Simulation summary

GaInAs2, PKA on the Ga sublattice, CuAu-ordered zinc blende structure, bonded to 4 As, 144-atom cell at 0 K, kicked about 3° off [-1-1-1], 68° from pointing at a bonded neighbour, on a line that passes 2.2 Å from the In atom 3.5 Å ahead, one trajectory after a recoil of 7.57 eV by r2SCAN molecular dynamics => time of the highest potential energy 225.0 fs, distance of the struck atom from its site (at the highest potential energy) 4.07 Å, closest As-As approach in the cell 3.45 Å, closest As-Ga approach in the cell 2.31 Å, closest As-In approach in the cell 2.45 Å, closest Ga-Ga approach in the cell 2.65 Å